Calculated properties

[HSE06 hybrid DFT] interstitial Cu at the Σ13 (510)[001] symmetric tilt grain boundary in diamond-cubic Si, charge 0e, solute coverage 1/1.51 nm⁻² (remark: not checked against measurements): segregation energy at the most stable site, relative to an interstitial site in bulk Si (negative = favorable segregation) = -0.46 eV